Calculated properties

Sc3TaCo4 (P4/mmm) / r2SCAN meta-GGA / cell parameter a 3.113 Å / lattice parameter c 12.60 Å
tetragonal Cu2ZnGeTe4 (I-4, No. 82), substitutional Ag on the Cu site (AgCu) (site 2 of 2), 1 out of 10 / r2SCAN meta-GGA / cell parameter a 6.056 Å / lattice parameter c 12.00 Å / average of the 4 shortest interatomic distances from the doping site 2.756 Å / lattice volume change on a per-atom basis 1.195 %
black ZnP2, substitutional In on the Zn site (InZn) (site 1 of 2), 1 out of 8 / r2SCAN meta-GGA / cell parameter a 8.763 Å / lattice parameter b 7.314 Å / lattice parameter c 7.730 Å / average of the 4 shortest interatomic distances from the doping site 2.507 Å / lattice volume change on a per-atom basis 2.568 %
InS (Pnnm), Te substituting for In, 1 in 16 / r2SCAN meta-GGA / cell parameter a 4.614 Å / lattice parameter b 10.72 Å / lattice parameter c 4.057 Å / average of the 4 shortest interatomic distances from the doping site 2.830 Å / lattice volume change on a per-atom basis 1.032 %